Simulation summary

formula & space group & system & method & remark & result \\
\hline
monoclinic HfO2 & P21/c & Nb on Hf's site, charge -1, spin 1, about C1 symmetry, nucleus: O with 2 Hf at 1.99 to 2.07 Å and 1 Nb at 2.13 Å, 2.13 Å from the atom with the most spin & DFT-HSE06 & - & a_iso(¹⁷O) 3.05 MHz; oxygen-17 anisotropic hyperfine constant b, defined by A∥ = a + 2b -1.75 MHz; oxygen-17 quadrupole coupling constant (QCC) -1.40 MHz; EFG asymmetry parameter η 0.68; spin-up minus spin-down electron count in the atom's Voronoi cell 0.074 electrons; local s-channel spin population (PAW-sphere projection) -0.001 electrons \\
alpha-quartz SiO2 & P3221 & (V_{O} + V_{O}) complex, charge +1, spin 1/2, about C1 symmetry, nucleus: O with 2 Si at 1.61 to 1.64 Å, 3.35 Å from the atom with the most spin & PBEsol on HSE06 geometries & this charge is never the stable one & a_iso(¹⁷O) -24.3 MHz; oxygen-17 anisotropic hyperfine constant b, defined by A∥ = a + 2b -4.63 MHz; oxygen-17 quadrupole coupling constant (QCC) -4.82 MHz; spin-up minus spin-down electron count in the atom's Voronoi cell 0.031 electrons \\